{"compound": "orthorhombic intermetallic CaZn₅Ga₂", "space_group": "Immm", "method": "DFT (r2SCAN)", "resistivity times mean free path along worst axis [×10⁻¹⁶ Ω m²]": 17.1}
{"compound": "orthorhombic Pd₃GeBi₂", "space_group": "Cmc2₁", "method": "DFT (r2SCAN)", "volume [Å³/atom]": 20}
{"compound": "orthorhombic YPtSi₂ (yttrium platinum silicide)", "space_group": "Immm", "method": "DFT (r2SCAN)", "reflectance (450 nm) [%]": 46, "reflectance (550 nm) [%]": 46, "reflectance (633 nm) [%]": 45, "reflectance (650 nm) [%]": 45}
{"compound": "Pd2Pt9In", "space_group": "P4/mmm", "method": "DFT (r2SCAN)", "states at Fermi level with spin-orbit coupling [per eV per atom]": 1.30}
{"compound": "orthorhombic intermetallic Sr₂Pt₃", "space_group": "Immm", "method": "DFT (r2SCAN)", "plasma frequency [eV]": 3.55, "rms Fermi velocity [×10⁵ m/s]": 5.79, "resistivity times mean free path [×10⁻¹⁶ Ω m²]": 24.1, "lowest plasma frequency [eV]": 2.39, "highest plasma frequency [eV]": 4.48, "resistivity times mean free path along best axis [×10⁻¹⁶ Ω m²]": 15.6}
{"compound": "monoclinic lithium metaplumbate", "space_group": "C2/c", "method": "r2SCAN shifted to the HSE06 gap", "refractive index at long wavelengths": 2.05, "electronic permittivity": 4.20, "refractive index at 589 nm": 2.13, "birefringence at long wavelengths": 0.031, "birefringence at 589 nm": 0.026, "Abbe number": 17}
{"compound": "La4Co3Al16", "space_group": "P4/mmm", "method": "DFT (r2SCAN)", "mean Bader basin volume (La) [Å³]": 21.7, "mean Bader basin volume (Co) [Å³]": 27.5, "mean Bader basin volume (Al) [Å³]": 16.6}
{"compound": "Ce2MnO2S2", "space_group": "C2/m", "method": "DFT (r2SCAN)", "distance to the next valence band of its spin [eV]": 0.03}
{"compound": "Cs3ThU2Te6", "space_group": "C2/m", "method": "r2SCAN+rVV10", "site moments (Th) [μB]": 0.17, "site moments (U) [μB]": 2.82}
{"compound": "hexagonal BaZn₃Sb₃ (barium zinc antimonide)", "space_group": "P6₃/m", "method": "r2SCAN+rVV10", "formation energy [eV/atom]": -0.4}
{"compound": "La2Ru5Ga9", "space_group": "I4/mmm", "method": "DFT (r2SCAN)", "states at the Fermi level per eV per atom of its element (La 5d)": 0.19, "states at the Fermi level per eV per atom of its element (La 4f)": 0.037, "states at the Fermi level per eV per atom of its element (Ru 4d)": 0.46, "states at the Fermi level per eV per atom of its element (Ga 4s)": 0.015, "states at the Fermi level per eV per atom of its element (Ga 4p)": 0.11}
{"compound": "orthorhombic LiHI", "space_group": "Immm", "method": "r2SCAN+rVV10 shifted to the HSE06 gap", "onset of direct absorption at 1 per μm [eV]": 5.87, "calculated onset above band gap [eV]": 0.25, "onset of direct absorption at 10 per μm [eV]": 6.48, "direct absorption at 589 nm [per μm]": 0.00, "efficiency of an ideal solar cell 0.5 μm thick by direct absorption [%]": 0.0}
{"compound": "monoclinic intermetallic ZnGa₄Sn", "space_group": "C2/m", "method": "DFT (r2SCAN)", "interband ε2 (0.5 eV)": 232, "interband ε2 (0.75 eV)": 147, "interband ε2 (1 eV)": 100, "interband ε2 (1.25 eV)": 69, "interband ε2 (1.5 eV)": 51, "interband ε2 (2 eV)": 30}
{"compound": "orthorhombic Ca₇Rh₂₀B₁₄ (calcium rhodium boride)", "space_group": "Fmmm", "method": "DFT (r2SCAN)", "remark": "metallic, and in good metals electrons carry most of the heat", "bulk over shear modulus": 1.89, "longitudinal sound speed [km/s]": 6.61, "transverse sound speed [km/s]": 3.68, "mean sound speed [km/s]": 4.10, "Debye temperature [K]": 517, "minimum lattice thermal conductivity [W/(m K)]": 1.4}
{"compound": "Ag12ZnSn3", "space_group": "P4/mmm", "method": "DFT (r2SCAN)", "resistivity times mean free path along worst axis [×10⁻¹⁶ Ω m²]": 12.9}
{"compound": "monoclinic strontium metatantalate", "space_group": "C2/m", "method": "GW (G₀W₀@r2SCAN)", "calculated least direct gap [eV]": 6.71, "quasiparticle weight at valence top": 0.77, "quasiparticle weight at conduction bottom": 0.82, "calculated band gap with spin-orbit coupling [eV]": 6.70, "calculated least direct gap with spin-orbit coupling [eV]": 6.70, "experiment": "SrTa2O6 (orthorhombic, Pnma): band gap 4.4 eV; SrTa2O6 (phase not stated): band gap 4.4 eV (powder)"}
{"compound": "tetragonal intermetallic LaAu₂In₂", "space_group": "P4/nmm", "method": "DFT (r2SCAN)", "field gradient Vzz (La) [×10²¹ V/m²]": 4.51, "field gradient's asymmetry (La)": 0.00, "quadrupole coupling size (La) [MHz]": 22.5, "highest NQR line (La) [MHz]": 4.81}
{"compound": "orthorhombic Ag₂Au₆Sb (silver gold antimonide)", "space_group": "Cmmm", "system": "antimony-121 Mössbauer spectra", "method": "DFT (r2SCAN)", "isomer shift against InSb (Sb) [mm/s]": -1.85, "quadrupole coupling (Sb) [mm/s]": -5.64, "field gradient Vzz (Sb) [×10²¹ V/m²]": 12.9, "field gradient's asymmetry (Sb)": 0.36}
{"compound": "tetragonal intermetallic La₂Rh₃PtGa₄", "space_group": "P4̄m2", "method": "DFT (r2SCAN)", "mean interband ε2 from 800 to 2500 nm": 43}
{"compound": "triclinic BaCuO₂(O₂)", "space_group": "P1̄", "method": "hybrid DFT (HSE06)", "calculated band gap [eV]": 2.6}
{"compound": "ScPO4", "space_group": "P6422", "method": "DFT (r2SCAN)", "calculated least direct gap [eV]": 5.73}
{"compound": "Na2CeAg2S4", "space_group": "C2/m", "method": "r2SCAN shifted to the HSE06 gap", "calculated onset above band gap [eV]": 0.36, "onset of direct absorption at 10 per μm [eV]": 2.42, "direct absorption at 589 nm [per μm]": 1.0, "efficiency of an ideal solar cell 0.5 μm thick by direct absorption [%]": 17.6}
{"compound": "Y2Rh2Al", "space_group": "C2/c", "method": "DFT (r2SCAN)", "formation energy [eV/atom]": -0.9}
{"compound": "Zr4Cu3Ga", "space_group": "Pmm2", "method": "DFT (r2SCAN)", "states at the Fermi level per eV per atom of its element (Zr 4d)": 1.29, "states at the Fermi level per eV per atom of its element (Cu 3d)": 0.16, "states at the Fermi level per eV per atom of its element (Ga 4s)": 0.019, "states at the Fermi level per eV per atom of its element (Ga 4p)": 0.36}
{"compound": "tetragonal CaCo₂B₂ (calcium cobalt boride)", "space_group": "I4/mmm", "method": "DFT (r2SCAN)", "states at the Fermi level per eV per atom of its element (Ca 3d)": 0.12, "states at the Fermi level per eV per atom of its element (Co 3d)": 0.20, "states at the Fermi level per eV per atom of its element (B 2p)": 0.11}
{"compound": "Cs3Cu2MnCl9", "space_group": "P-3m1", "method": "r2SCAN+U+rVV10", "magnetisation [T]": 0.096, "spin polarisation at Fermi level [%]": 100}
{"compound": "triclinic C₁₄H₁₄BrN", "space_group": "P1̄", "method": "r2SCAN+rVV10", "nearest neighbours (C–H) [Å]": 1.08, "nearest neighbours (C–N) [Å]": 1.28, "nearest neighbours (C–C) [Å]": 1.35, "nearest neighbours (C–Br) [Å]": 1.91}
{"compound": "orthorhombic Tl₂MoO₂F₄", "space_group": "Ama2", "method": "hybrid DFT (HSE06)", "calculated band gap [eV]": 4.2}
{"compound": "orthorhombic CsMgCd₃As₃ (cesium magnesium cadmium arsenide)", "space_group": "Pmm2", "method": "r2SCAN+rVV10", "formation energy [eV/atom]": -0.5}
{"compound": "trigonal AcRhTeO₆", "space_group": "P312", "method": "DFT (r2SCAN)", "field gradient Vzz (Rh) [×10²¹ V/m²]": -0.22, "field gradient's asymmetry (Rh)": 0.00, "field gradient Vzz (Ac) [×10²¹ V/m²]": -33.8, "field gradient's asymmetry (Ac)": 0.00, "field gradient Vzz (Te) [×10²¹ V/m²]": 5.10, "field gradient's asymmetry (Te)": 0.00}
{"compound": "trigonal CaInMoF₆ (calcium indium molybdenum fluoride)", "space_group": "P3̄1c", "method": "r2SCAN+U", "field gradient Vzz (Ca) [×10²¹ V/m²]": 2.82, "field gradient's asymmetry (Ca)": 0.00, "quadrupole coupling size (Ca) [MHz]": 2.78, "highest NQR line (Ca) [MHz]": 0.596, "field gradient Vzz (In) [×10²¹ V/m²]": -0.82, "field gradient's asymmetry (In)": 0.00}
{"compound": "monoclinic Cs₃CePu₂Te₆ (cesium cerium plutonium telluride)", "space_group": "C2/m", "method": "r2SCAN+rVV10", "site moments (Ce) [μB]": 1.05, "site moments (Pu) [μB]": 4.97}